Relaxed structures from a DFT study of Ir on Mg's site in MgZn7Se8 (F-43m)

They can include metastable forms and reference structures, such as a clean host or a free molecule. Learned potentials proposed many of the starting structures, and made any amorphous part.

A periodic cell (IrMg3Se32Zn28, charge +2, net moment 1 μB), relaxed in HSE06:
64
Lattice="0 11.4043 0 -11.4043 0 0 0 0 11.4043" pbc="T T T"
Ir -0.037 11.361 0.041
Zn -2.854 2.857 0.069
Zn -8.543 8.548 0.069
Se -10.018 1.382 1.298
Se -4.277 1.417 1.421
Se -7.176 4.225 1.445
Se -1.418 4.29 1.417
Se -9.984 7.125 1.42
Se -7.11 9.983 1.417
Se -1.432 9.974 1.424
Se -4.242 7.159 1.46
Zn -5.704 2.855 2.848
Zn -8.547 5.698 2.848
Zn -2.899 0.047 2.896
Zn -0.068 2.857 2.852
Zn -2.863 5.695 2.862
Zn -11.355 8.506 2.893
Zn -5.706 8.537 2.863
Zn -8.543 11.333 2.852
Se -7.184 1.447 4.205
Se -9.955 4.218 4.205
Se -1.46 7.16 4.24
Se -4.243 9.94 4.242
Se -1.421 1.417 4.274
Se -4.276 4.267 4.276
Se -7.134 7.124 4.276
Se -9.984 9.98 4.274
Zn -11.399 0.001 5.696
Mg -5.705 0.003 5.705
Zn -8.537 2.865 5.682
Zn -2.848 2.853 5.702
Mg -11.399 5.697 5.704
Zn -5.699 5.701 5.699
Zn -2.863 8.538 5.705
Zn -8.547 8.552 5.701
Se -9.966 1.434 7.095
Se -7.122 4.279 7.121
Se -4.276 7.124 7.133
Se -1.418 9.983 7.109
Se -4.204 1.447 7.183
Se -1.445 4.223 7.177
Se -9.955 7.196 7.183
Se -7.177 9.955 7.176
Zn -8.513 0.087 8.513
Zn -11.315 2.884 8.515
Zn -5.681 2.865 8.536
Zn -8.537 5.719 8.536
Zn -2.848 5.697 8.546
Zn -0.069 8.548 8.543
Zn -5.704 8.551 8.544
Zn -2.854 11.331 8.543
Se -7.095 1.435 9.965
Se -1.301 1.376 10.024
Se -4.205 4.217 9.954
Se -9.966 4.305 9.965
Se -1.421 7.125 9.982
Se -7.184 7.196 9.953
Se -4.277 9.979 9.982
Se -10.021 10.102 10.02
Zn -8.512 2.888 11.312
Zn -5.697 0.001 11.397
Zn -11.399 5.704 11.398
Mg -5.704 5.697 11.397
Zn -2.899 8.503 11.351

A periodic cell (IrMg3Se32Zn28, charge +1, net moment 2 μB), relaxed in HSE06 with forces of up to 0.18 eV/Å left:
64
Lattice="0 11.4043 0 -11.4043 0 0 0 0 11.4043" pbc="T T T"
Zn -2.798 2.836 0.032
Zn -8.592 8.577 0.009
Ir -11.363 11.4 0.004
Se -4.248 1.42 1.41
Se -10.087 1.477 1.407
Se -7.161 4.234 1.436
Se -1.424 4.309 1.421
Se -9.971 7.128 1.417
Se -4.233 7.192 1.44
Se -7.152 10.003 1.402
Se -1.343 9.986 1.421
Zn -2.817 0.017 2.843
Zn -5.687 2.85 2.833
Zn -8.532 5.705 2.841
Zn -2.87 5.72 2.849
Zn -5.712 8.574 2.833
Zn -8.594 11.396 2.826
Zn -0.065 2.912 2.9
Zn -11.358 8.524 2.881
Se -7.171 1.451 4.202
Se -9.935 4.259 4.238
Se -1.459 7.168 4.239
Se -4.233 9.967 4.214
Se -1.431 1.435 4.287
Se -4.274 4.279 4.27
Se -7.117 7.142 4.263
Se -9.972 9.989 4.277
Zn -11.399 0.013 5.692
Mg -5.692 0.013 5.695
Zn -8.525 2.866 5.683
Zn -2.864 2.857 5.714
Zn -5.698 5.711 5.695
Mg -0.002 5.707 5.698
Zn -8.532 8.565 5.699
Zn -2.869 8.558 5.686
Se -9.958 1.438 7.094
Se -7.11 4.28 7.125
Se -4.274 7.136 7.127
Se -9.935 7.167 7.146
Se -1.423 9.986 7.098
Se -4.211 1.444 7.197
Se -1.451 4.241 7.165
Se -7.16 9.969 7.171
Zn -8.572 0.027 8.541
Zn -11.321 2.898 8.508
Zn -8.525 5.723 8.539
Zn -2.864 5.692 8.55
Zn -0.063 8.504 8.493
Zn -5.706 2.843 8.563
Zn -5.687 8.573 8.555
Zn -2.796 11.374 8.572
Se -10.083 9.996 9.928
Se -7.144 1.424 9.981
Se -1.259 1.414 9.995
Se -4.212 4.209 9.962
Se -9.958 4.312 9.967
Se -1.43 7.119 9.971
Se -7.17 7.202 9.954
Se -4.248 9.996 9.986
Zn -5.698 0.01 11.396
Zn -8.573 2.865 11.377
Zn -11.399 5.713 11.394
Mg -5.692 5.711 11.394
Zn -2.816 8.563 11.389

A periodic cell (IrMg3Se32Zn28, net moment 3 μB), relaxed in HSE06:
64
Lattice="0 11.4043 0 -11.4043 0 0 0 0 11.4043" pbc="T T T"
Zn -8.555 8.569 0
Se -9.971 1.435 1.417
Se -4.268 1.436 1.417
Se -7.154 4.251 1.447
Se -1.418 4.286 1.417
Se -9.969 7.137 1.418
Se -4.236 7.17 1.448
Se -7.12 9.989 1.417
Se -1.418 9.987 1.419
Zn -8.556 0.002 2.836
Zn -2.837 0.011 2.837
Zn -0.001 2.849 2.836
Zn -5.698 2.859 2.846
Zn -8.547 5.706 2.847
Zn -2.846 5.71 2.846
Zn -11.393 8.568 2.838
Zn -5.697 8.56 2.846
Se -7.156 1.463 4.236
Se -9.944 4.249 4.237
Se -1.448 7.171 4.235
Se -4.236 9.958 4.235
Se -1.418 1.435 4.269
Se -4.269 4.285 4.269
Se -7.123 7.137 4.269
Se -9.969 9.989 4.269
Zn -11.396 0.01 5.697
Mg -5.696 0.009 5.695
Zn -8.544 2.861 5.695
Zn -2.847 2.858 5.699
Mg -11.398 5.71 5.695
Zn -5.694 5.713 5.693
Zn -8.548 8.559 5.699
Zn -2.846 8.561 5.696
Se -9.969 1.436 7.12
Se -7.117 4.289 7.116
Se -4.268 7.137 7.121
Se -1.418 9.989 7.12
Se -4.238 1.463 7.156
Se -1.448 4.251 7.154
Se -9.944 7.169 7.156
Se -7.155 9.959 7.154
Zn -5.698 2.861 8.545
Zn -8.544 5.711 8.544
Zn -2.848 5.707 8.547
Zn -5.698 8.561 8.547
Zn -8.556 0.013 8.556
Zn -2.836 0.003 8.556
Zn -11.392 2.851 8.555
Zn -0.002 8.569 8.556
Se -4.238 4.249 9.942
Se -7.156 7.17 9.942
Se -7.122 1.436 9.97
Se -1.416 1.435 9.97
Se -9.969 4.286 9.97
Se -1.418 7.137 9.97
Se -9.971 9.988 9.97
Se -4.268 9.989 9.97
Ir -11.397 0.008 11.397
Zn -5.696 0.01 11.396
Zn -8.556 2.85 11.393
Zn -2.836 2.85 11.403
Zn -11.396 5.709 11.396
Mg -5.696 5.71 11.397
Zn -2.838 8.568 11.395

A periodic cell (IrMg3Se32Zn28, charge -1, net moment 2 μB), relaxed in HSE06:
64
Lattice="0 11.4043 0 -11.4043 0 0 0 0 11.4043" pbc="T T T"
Ir -0.159 11.242 0.165
Se -10.006 1.396 1.324
Se -4.26 1.437 1.409
Se -7.161 4.24 1.444
Se -1.415 4.282 1.413
Se -9.962 7.142 1.408
Se -7.119 9.985 1.415
Se -4.275 7.126 1.45
Se -1.568 9.834 1.561
Zn -8.597 0.04 2.776
Zn -11.363 2.804 2.777
Zn -5.695 2.85 2.833
Zn -8.552 5.705 2.833
Zn -2.843 5.695 2.843
Zn -5.706 8.557 2.843
Zn -2.869 0.004 2.865
Zn -11.396 8.534 2.864
Se -7.161 1.451 4.22
Se -9.95 4.24 4.22
Se -1.41 1.436 4.257
Se -4.27 4.272 4.27
Se -7.129 7.13 4.269
Se -1.45 7.129 4.272
Se -9.964 9.991 4.256
Se -4.273 9.95 4.272
Zn -11.394 0.006 5.694
Mg -5.715 0.016 5.715
Zn -2.833 2.848 5.694
Zn -8.545 2.856 5.679
Mg -11.384 5.686 5.716
Zn -5.695 5.705 5.693
Zn -8.552 8.568 5.693
Zn -2.843 8.557 5.705
Se -9.961 1.44 7.107
Se -7.116 4.285 7.116
Se -4.27 7.13 7.127
Se -1.415 9.986 7.12
Se -4.22 1.451 7.161
Se -1.444 4.238 7.162
Se -9.95 7.182 7.161
Se -7.163 9.956 7.162
Zn -5.68 2.856 8.543
Zn -8.544 5.723 8.542
Zn -2.834 5.704 8.55
Zn -5.695 8.566 8.548
Zn -2.777 0.04 8.599
Zn -11.402 2.823 8.578
Zn -11.363 8.624 8.599
Zn -8.578 11.402 8.578
Se -4.22 4.24 9.949
Se -7.161 7.182 9.948
Se -7.107 1.44 9.96
Se -1.325 1.392 10.011
Se -9.96 4.295 9.959
Se -1.41 7.141 9.961
Se -4.259 9.991 9.961
Se -10.01 10.076 10.011
Zn -5.694 0.006 11.393
Zn -8.575 2.826 11.4
Zn -2.779 2.804 11.362
Zn -11.394 5.707 11.392
Mg -5.716 5.686 11.382
Zn -2.871 8.53 11.392
Zn -8.597 8.623 11.361

A periodic cell (IrMg3Se32Zn28, charge -2, net moment 1 μB), relaxed in HSE06:
64
Lattice="0 11.4043 0 -11.4043 0 0 0 0 11.4043" pbc="T T T"
Zn -8.635 2.727 0.009
Ir -0.497 11.374 0.226
Se -10.103 1.328 1.345
Se -4.316 1.491 1.33
Se -7.176 4.158 1.421
Se -1.418 4.26 1.402
Se -9.901 7.043 1.382
Se -4.278 7.104 1.441
Se -7.121 9.951 1.404
Se -1.436 9.597 1.602
Zn -2.103 0.593 1.977
Zn -8.617 11.402 2.749
Zn -11.319 2.832 2.82
Zn -5.712 2.802 2.848
Zn -8.488 5.66 2.826
Zn -2.839 5.682 2.827
Zn -11.304 8.359 2.903
Zn -5.623 8.601 2.895
Se -4.15 10.041 4.126
Se -7.165 1.385 4.223
Se -1.39 1.442 4.227
Se -9.902 4.249 4.246
Se -4.284 4.248 4.256
Se -7.104 7.121 4.253
Se -1.466 7.07 4.311
Se -9.949 9.929 4.254
Zn -2.914 8.613 5.607
Mg -5.662 11.294 5.647
Zn -0.015 11.364 5.64
Zn -8.543 2.788 5.68
Zn -2.865 2.785 5.655
Mg -11.385 5.654 5.732
Zn -5.7 5.687 5.685
Zn -8.525 8.536 5.705
Se -9.975 1.376 7.092
Se -4.247 1.399 7.14
Se -7.131 4.249 7.103
Se -1.471 4.19 7.122
Se -4.276 7.136 7.087
Se -1.424 9.96 7.099
Se -9.945 7.159 7.163
Se -7.171 9.944 7.184
Zn -11.387 2.814 8.523
Zn -5.719 2.793 8.527
Zn -8.537 5.697 8.545
Zn -2.853 5.686 8.48
Zn -2.76 0.025 8.592
Zn -11.37 8.609 8.593
Zn -5.678 8.552 8.551
Zn -8.665 11.31 8.625
Se -7.147 1.375 9.948
Se -9.951 4.248 9.944
Se -4.302 4.287 9.871
Se -1.407 7.069 9.908
Se -7.177 7.185 9.941
Se -1.387 1.5 9.969
Se -4.218 9.952 9.973
Se -10.149 10.067 10.095
Zn -2.871 2.89 11.295
Zn -8.641 8.632 11.347
Zn -11.399 5.666 11.372
Mg -5.756 5.682 11.395
Zn -2.793 8.474 11.394
Zn -5.689 11.367 11.379

A periodic cell (IrMg3Se32Zn28, charge -3), relaxed in HSE06 with forces of up to 0.13 eV/Å left:
64
Lattice="0 11.4043 0 -11.4043 0 0 0 0 11.4043" pbc="T T T"
Zn -8.688 2.706 0.045
Mg -5.698 5.705 0.082
Ir -0.599 11.205 0.153
Se -10.154 1.263 1.337
Se -4.325 1.48 1.343
Se -7.189 4.14 1.42
Se -1.432 4.261 1.404
Se -9.894 7.035 1.413
Se -4.192 7.194 1.359
Se -7.117 9.94 1.414
Se -1.416 9.538 1.827
Zn -2.123 0.488 1.956
Zn -8.628 11.395 2.738
Zn -11.331 2.809 2.795
Zn -8.487 5.635 2.838
Zn -2.899 5.748 2.77
Zn -5.569 8.512 2.844
Zn -5.718 2.798 2.852
Zn -11.223 8.344 3.018
Se -7.18 1.38 4.224
Se -1.41 1.437 4.211
Se -9.918 4.216 4.244
Se -4.287 4.257 4.239
Se -4.194 10 4.16
Se -1.462 7.012 4.344
Se -7.1 7.1 4.254
Se -9.891 9.943 4.324
Zn -2.865 2.813 5.634
Zn -2.903 8.585 5.603
Zn -0.038 11.367 5.637
Zn -8.554 2.771 5.69
Zn -5.704 5.667 5.686
Zn -8.484 8.515 5.724
Mg -5.7 11.274 5.652
Mg -11.397 5.594 5.759
Se -9.997 1.377 7.106
Se -4.298 1.444 7.082
Se -7.144 4.239 7.112
Se -9.917 7.11 7.139
Se -4.288 7.118 7.095
Se -1.433 9.951 7.093
Se -1.496 4.176 7.179
Se -7.189 9.936 7.218
Zn -2.844 0.052 8.517
Zn -5.726 2.808 8.546
Zn -2.864 5.726 8.537
Zn -11.334 8.564 8.543
Zn -0.02 2.78 8.576
Zn -8.553 5.66 8.579
Zn -5.717 8.503 8.56
Zn -8.69 11.312 8.648
Se -4.298 4.277 9.906
Se -1.41 7.145 9.919
Se -4.324 10.008 9.883
Se -7.181 1.398 9.959
Se -1.423 1.4 9.956
Se -9.997 4.247 9.979
Se -7.182 7.129 9.974
Se -10.156 10.021 10.091
Zn -2.119 9.393 10.881
Zn -2.846 2.846 11.298
Zn -0.038 5.719 11.394
Zn -8.629 8.616 11.361
Zn -5.711 11.38 11.381

A periodic cell (IrMg3Se32Zn28, charge +1), relaxed in HSE06 with forces of up to 0.24 eV/Å left:
64
Lattice="0 11.4043 0 -11.4043 0 0 0 0 11.4043" pbc="T T T"
Zn -2.804 8.558 0.019
Zn -8.611 8.612 0.052
Se -10.139 1.285 1.261
Se -4.2 1.413 1.391
Se -7.185 4.178 1.413
Se -1.413 4.292 1.405
Se -9.953 7.104 1.435
Se -4.234 7.173 1.446
Se -7.112 9.997 1.408
Se -1.27 9.855 1.551
Zn -5.681 2.821 2.808
Zn -0.043 2.823 2.808
Zn -8.513 5.668 2.837
Zn -2.86 5.692 2.845
Zn -8.612 11.353 2.794
Zn -2.804 11.389 2.848
Zn -5.7 8.554 2.852
Zn -11.315 8.419 2.987
Se -7.179 1.423 4.165
Se -9.947 4.206 4.187
Se -4.234 9.96 4.233
Se -1.416 1.424 4.272
Se -4.291 4.268 4.251
Se -7.126 7.133 4.273
Se -1.478 7.116 4.29
Se -9.954 9.97 4.303
Zn -11.386 0.01 5.694
Mg -5.719 0.004 5.703
Zn -8.507 2.854 5.651
Zn -2.858 2.86 5.681
Mg -11.348 5.714 5.691
Zn -5.692 5.712 5.695
Zn -8.514 8.568 5.738
Zn -2.859 8.562 5.713
Se -9.943 1.455 7.077
Se -7.123 4.291 7.115
Se -1.472 4.304 7.102
Se -4.29 7.155 7.137
Se -1.412 10 7.114
Se -4.221 1.459 7.166
Se -9.947 7.217 7.2
Se -7.184 9.992 7.228
Zn -11.291 3.011 8.395
Zn -5.696 2.866 8.54
Zn -2.857 5.726 8.546
Zn -2.783 0.031 8.559
Zn -8.611 0.062 8.597
Zn -8.507 5.755 8.553
Zn -5.68 8.598 8.585
Zn -0.043 8.597 8.582
Se -1.215 1.561 9.843
Se -4.221 4.24 9.947
Se -7.112 1.43 9.975
Se -9.944 4.329 9.951
Se -1.416 7.135 9.983
Se -7.178 7.24 9.983
Se -4.2 10.014 9.993
Se -10.14 10.146 10.12
Zn -8.611 2.807 11.343
Zn -5.672 0.01 11.396
Ir -0.303 0.005 11.4
Zn -2.783 2.847 11.373
Zn -11.386 5.712 11.396
Mg -5.719 5.703 11.402

A periodic cell (IrMg3Se32Zn28, charge +3), relaxed in DD-RSH-CAM:
64
Lattice="0 11.4043 0 -11.4043 0 0 0 0 11.4043" pbc="T T T"
Mg -5.7 5.71 0.008
Zn -0.009 5.697 0.001
Zn -5.715 11.403 0.001
Zn -2.922 2.907 0.105
Zn -8.502 8.487 0.107
Se -1.321 10.087 1.316
Se -10.058 1.351 1.366
Se -4.307 1.422 1.422
Se -7.176 4.233 1.444
Se -1.43 4.293 1.423
Se -9.988 7.103 1.423
Se -4.224 7.185 1.445
Se -7.117 9.979 1.424
Zn -2.906 0.108 2.897
Zn -5.717 2.866 2.866
Zn -0.11 2.907 2.914
Zn -8.544 5.693 2.865
Zn -2.871 5.711 2.864
Zn -11.3 8.502 2.901
Zn -5.697 8.539 2.864
Zn -8.501 11.297 2.917
Se -7.179 1.449 4.234
Se -9.959 4.229 4.234
Se -1.453 7.184 4.219
Se -4.225 9.958 4.218
Se -1.429 1.423 4.299
Se -4.282 4.279 4.275
Se -7.131 7.129 4.274
Se -9.988 9.981 4.3
Zn -8.552 2.856 5.706
Zn -2.872 2.867 5.71
Zn -5.711 5.7 5.703
Mg -0.016 5.709 5.694
Zn -8.544 8.538 5.711
Zn -2.871 8.539 5.692
Mg -5.699 11.395 5.694
Zn -0.009 11.402 5.706
Se -9.991 1.42 7.114
Se -7.135 4.276 7.128
Se -4.282 7.129 7.125
Se -1.431 9.98 7.11
Se -4.239 1.451 7.173
Se -1.451 4.233 7.17
Se -9.96 7.17 7.174
Se -7.176 9.959 7.17
Zn -8.508 0.089 8.5
Zn -11.321 2.902 8.501
Zn -5.712 2.858 8.545
Zn -8.552 5.698 8.547
Zn -2.873 5.693 8.537
Zn -5.717 8.537 8.538
Zn -0.111 8.489 8.496
Zn -2.922 11.299 8.496
Se -7.122 1.421 9.982
Se -4.24 4.23 9.953
Se -9.991 4.289 9.983
Se -1.429 7.104 9.981
Se -7.18 7.17 9.954
Se -4.307 9.982 9.981
Se -1.37 1.348 10.054
Se -10.06 10.039 10.054
Zn -8.507 2.903 11.314
Zn -2.906 8.506 11.295
Ir -11.382 0.026 11.379

A periodic cell (IrMg3Se32Zn28, charge +2, net moment 1 μB), relaxed in DD-RSH-CAM:
64
Lattice="0 11.4043 0 -11.4043 0 0 0 0 11.4043" pbc="T T T"
Ir -0.038 11.36 0.043
Zn -2.855 2.857 0.07
Zn -8.543 8.547 0.069
Se -10.024 1.376 1.286
Se -4.277 1.416 1.421
Se -7.171 4.231 1.439
Se -1.417 4.291 1.417
Se -9.986 7.126 1.42
Se -7.109 9.983 1.417
Se -1.433 9.974 1.424
Se -4.253 7.148 1.456
Zn -5.703 2.855 2.847
Zn -8.547 5.699 2.846
Zn -2.902 0.043 2.899
Zn -0.068 2.858 2.853
Zn -2.863 5.694 2.863
Zn -11.36 8.503 2.896
Zn -5.706 8.537 2.863
Zn -8.542 11.333 2.853
Se -7.177 1.441 4.211
Se -9.961 4.225 4.21
Se -1.421 1.415 4.273
Se -4.277 4.264 4.277
Se -7.136 7.123 4.277
Se -1.456 7.149 4.251
Se -4.254 9.945 4.253
Se -9.985 9.979 4.273
Zn -11.399 0.001 5.694
Mg -5.706 0.005 5.706
Zn -8.536 2.867 5.679
Zn -2.846 2.853 5.702
Mg -11.397 5.696 5.705
Zn -5.699 5.701 5.698
Zn -2.863 8.537 5.706
Zn -8.547 8.554 5.701
Se -9.966 1.435 7.091
Se -7.122 4.279 7.122
Se -4.277 7.123 7.135
Se -1.417 9.983 7.108
Se -4.21 1.44 7.176
Se -1.438 4.228 7.171
Se -9.961 7.191 7.176
Se -7.172 9.962 7.17
Zn -8.51 0.093 8.509
Zn -11.309 2.888 8.512
Zn -5.678 2.867 8.534
Zn -8.535 5.722 8.533
Zn -2.847 5.697 8.546
Zn -0.069 8.548 8.543
Zn -5.704 8.553 8.545
Zn -2.854 11.33 8.542
Se -7.09 1.436 9.964
Se -1.29 1.37 10.03
Se -4.21 4.224 9.96
Se -9.966 4.309 9.964
Se -1.422 7.126 9.984
Se -7.177 7.19 9.96
Se -4.277 9.978 9.983
Se -10.026 10.113 10.027
Zn -8.508 2.893 11.306
Zn -5.696 0.001 11.398
Zn -11.4 5.705 11.398
Mg -5.705 5.696 11.395
Zn -2.903 8.499 11.355

A periodic cell (IrMg3Se32Zn28, charge +1, net moment 2 μB), relaxed in DD-RSH-CAM:
64
Lattice="0 11.4043 0 -11.4043 0 0 0 0 11.4043" pbc="T T T"
Zn -2.799 2.838 0.033
Zn -8.591 8.575 0.007
Ir -11.36 11.402 0.002
Se -4.248 1.418 1.412
Se -10.09 1.49 1.413
Se -7.151 4.242 1.43
Se -1.426 4.312 1.422
Se -9.97 7.127 1.418
Se -4.243 7.183 1.434
Se -7.154 10.003 1.403
Se -1.343 9.977 1.429
Zn -2.819 0.014 2.847
Zn -5.687 2.851 2.834
Zn -8.53 5.705 2.842
Zn -2.872 5.721 2.85
Zn -5.713 8.574 2.832
Zn -8.593 11.398 2.828
Zn -0.069 2.922 2.91
Zn -11.358 8.516 2.889
Se -7.164 1.445 4.209
Se -9.939 4.268 4.247
Se -1.456 7.157 4.25
Se -4.243 9.972 4.223
Se -1.434 1.435 4.29
Se -4.275 4.278 4.27
Se -7.117 7.142 4.263
Se -9.971 9.988 4.278
Zn -11.399 0.012 5.691
Mg -5.691 0.015 5.695
Zn -8.522 2.868 5.682
Zn -2.866 2.858 5.715
Zn -5.698 5.712 5.694
Mg 0 5.707 5.698
Zn -8.53 8.564 5.7
Zn -2.871 8.558 5.685
Se -9.956 1.438 7.091
Se -7.109 4.279 7.126
Se -4.275 7.136 7.127
Se -9.938 7.158 7.137
Se -1.424 9.985 7.096
Se -4.219 1.437 7.192
Se -1.447 4.25 7.156
Se -7.15 9.975 7.162
Zn -8.568 0.027 8.536
Zn -11.315 2.906 8.5
Zn -8.522 5.724 8.537
Zn -2.866 5.691 8.549
Zn -0.067 8.495 8.484
Zn -5.706 2.843 8.562
Zn -5.687 8.572 8.555
Zn -2.798 11.373 8.57
Se -10.086 9.989 9.916
Se -7.144 1.424 9.982
Se -1.253 1.42 9.991
Se -4.22 4.214 9.968
Se -9.956 4.316 9.967
Se -1.434 7.116 9.971
Se -7.162 7.195 9.96
Se -4.248 9.995 9.988
Zn -5.698 0.009 11.397
Zn -8.568 2.87 11.377
Zn -11.399 5.715 11.394
Mg -5.691 5.711 11.392
Zn -2.819 8.559 11.392

A periodic cell (IrMg3Se32Zn28, net moment 3 μB), relaxed in DD-RSH-CAM with forces of up to 0.15 eV/Å left:
64
Lattice="0 11.4043 0 -11.4043 0 0 0 0 11.4043" pbc="T T T"
Zn -2.843 2.858 -0.001
Zn -8.548 8.562 0.001
Se -9.957 1.449 1.432
Se -4.271 1.437 1.419
Se -7.144 4.261 1.442
Se -1.42 4.288 1.419
Se -9.968 7.134 1.42
Se -4.246 7.16 1.444
Se -7.118 9.987 1.419
Se -1.432 9.973 1.433
Zn -8.548 0.001 2.844
Zn -2.845 0.012 2.845
Zn -5.699 2.861 2.847
Zn -0.002 2.856 2.843
Zn -8.545 5.705 2.848
Zn -2.848 5.711 2.847
Zn -11.393 8.561 2.845
Zn -5.697 8.558 2.847
Se -7.147 1.459 4.245
Se -9.948 4.257 4.246
Se -1.444 7.161 4.245
Se -4.246 9.962 4.245
Se -1.42 1.437 4.272
Se -4.269 4.285 4.27
Se -7.123 7.136 4.269
Se -9.968 9.986 4.271
Zn -11.395 0.01 5.697
Mg -5.695 0.011 5.694
Zn -8.542 2.863 5.694
Zn -2.849 2.86 5.7
Mg -11.396 5.71 5.694
Zn -5.693 5.713 5.693
Zn -8.546 8.558 5.7
Zn -2.847 8.559 5.695
Se -9.967 1.438 7.118
Se -4.247 1.458 7.148
Se -7.117 4.289 7.116
Se -1.443 4.261 7.144
Se -4.269 7.137 7.121
Se -9.949 7.16 7.147
Se -7.145 9.964 7.144
Se -1.42 9.987 7.118
Zn -8.548 0.013 8.548
Zn -2.843 0.002 8.548
Zn -11.391 2.859 8.547
Zn -5.697 2.862 8.543
Zn -8.542 5.712 8.542
Zn -2.849 5.706 8.545
Zn -5.699 8.559 8.545
Zn -0.002 8.562 8.549
Se -4.247 4.258 9.947
Se -7.147 7.161 9.947
Se -7.119 1.437 9.968
Se -1.431 1.45 9.956
Se -9.967 4.288 9.968
Se -1.421 7.134 9.969
Se -9.956 9.972 9.956
Se -4.271 9.987 9.969
Ir -11.396 0.009 11.396
Zn -5.696 0.01 11.396
Zn -8.548 2.858 11.392
Zn -11.396 5.709 11.396
Mg -5.695 5.711 11.395
Zn -2.845 8.561 11.394

A periodic cell (IrMg3Se32Zn28, charge -1, net moment 2 μB), relaxed in DD-RSH-CAM with forces of up to 0.20 eV/Å left:
64
Lattice="0 11.4043 0 -11.4043 0 0 0 0 11.4043" pbc="T T T"
Ir -0.167 11.234 0.174
Se -9.994 1.408 1.333
Se -4.261 1.44 1.409
Se -7.153 4.248 1.438
Se -1.417 4.283 1.416
Se -9.96 7.141 1.409
Se -4.284 7.116 1.447
Se -7.118 9.983 1.417
Se -1.591 9.811 1.583
Zn -8.591 0.042 2.78
Zn -11.361 2.809 2.781
Zn -5.697 2.851 2.834
Zn -8.55 5.704 2.834
Zn -2.844 5.697 2.844
Zn -5.705 8.556 2.844
Zn -2.877 0.006 2.874
Zn -11.394 8.525 2.872
Se -7.152 1.446 4.228
Se -9.955 4.248 4.228
Se -1.41 1.438 4.258
Se -4.271 4.272 4.27
Se -7.129 7.13 4.27
Se -1.447 7.119 4.282
Se -9.961 9.991 4.257
Se -4.283 9.953 4.282
Zn -11.394 0.006 5.694
Mg -5.714 0.018 5.715
Zn -2.834 2.849 5.695
Zn -8.542 2.859 5.677
Mg -11.382 5.687 5.715
Zn -5.695 5.705 5.693
Zn -8.551 8.567 5.694
Zn -2.844 8.556 5.704
Se -9.958 1.442 7.103
Se -7.116 4.284 7.116
Se -4.271 7.129 7.127
Se -1.418 9.983 7.119
Se -4.228 1.446 7.152
Se -1.438 4.246 7.154
Se -9.955 7.174 7.153
Se -7.155 9.963 7.153
Zn -5.678 2.859 8.54
Zn -8.541 5.726 8.539
Zn -2.835 5.703 8.548
Zn -5.696 8.565 8.547
Zn -8.572 0.001 8.572
Zn -2.781 0.042 8.594
Zn -11.399 2.829 8.572
Zn -11.361 8.62 8.594
Se -7.102 1.442 9.957
Se -1.333 1.404 9.999
Se -4.229 4.248 9.954
Se -9.958 4.299 9.957
Se -1.411 7.14 9.959
Se -7.152 7.173 9.953
Se -4.261 9.99 9.959
Se -9.998 10.068 9.999
Zn -5.694 0.006 11.393
Zn -8.569 2.832 11.397
Zn -2.783 2.809 11.36
Zn -11.394 5.707 11.393
Mg -5.715 5.686 11.38
Zn -2.88 8.521 11.39
Zn -8.591 8.619 11.359

A periodic cell (IrMg3Se32Zn28, charge -2, net moment 1 μB), relaxed in DD-RSH-CAM with forces of up to 0.11 eV/Å left:
64
Lattice="0 11.4043 0 -11.4043 0 0 0 0 11.4043" pbc="T T T"
Zn -8.633 2.726 0.009
Ir -0.51 11.368 0.224
Se -10.1 1.33 1.349
Se -4.321 1.485 1.337
Se -7.167 4.163 1.412
Se -1.421 4.254 1.406
Se -9.898 7.041 1.381
Se -4.29 7.097 1.437
Se -7.119 9.945 1.408
Se -1.451 9.588 1.619
Zn -2.113 0.575 1.989
Zn -8.615 0 2.749
Zn -11.317 2.832 2.825
Zn -8.484 5.659 2.826
Zn -2.839 5.685 2.827
Zn -5.713 2.801 2.853
Zn -11.302 8.356 2.913
Zn -5.615 8.609 2.896
Se -4.14 10.07 4.115
Se -7.158 1.375 4.231
Se -1.396 1.437 4.229
Se -9.906 4.258 4.256
Se -4.284 4.25 4.256
Se -7.1 7.126 4.251
Se -1.463 7.064 4.321
Se -9.943 9.931 4.256
Zn -2.916 8.621 5.598
Mg -5.657 11.294 5.642
Zn -0.018 11.36 5.639
Zn -8.541 2.787 5.678
Zn -2.868 2.783 5.655
Mg -11.385 5.655 5.733
Zn -5.699 5.688 5.686
Zn -8.523 8.537 5.707
Se -9.973 1.372 7.087
Se -4.256 1.39 7.134
Se -7.131 4.248 7.103
Se -1.465 4.194 7.114
Se -4.273 7.141 7.083
Se -1.428 9.956 7.098
Se -9.951 7.152 7.157
Se -7.16 9.953 7.176
Zn -11.381 2.818 8.517
Zn -5.718 2.792 8.526
Zn -8.534 5.7 8.544
Zn -2.854 5.686 8.477
Zn -2.761 0.028 8.588
Zn -11.368 8.609 8.591
Zn -5.678 8.553 8.55
Zn -8.663 11.309 8.623
Se -7.146 1.374 9.947
Se -9.946 4.251 9.944
Se -4.311 4.295 9.876
Se -1.409 7.069 9.906
Se -7.171 7.181 9.948
Se -1.392 1.51 9.959
Se -4.216 9.953 9.971
Se -10.147 10.068 10.093
Zn -2.877 2.888 11.296
Zn -8.64 8.633 11.345
Zn -11.401 5.665 11.372
Mg -5.757 5.684 11.394
Zn -2.801 8.472 11.397
Zn -5.69 11.363 11.38
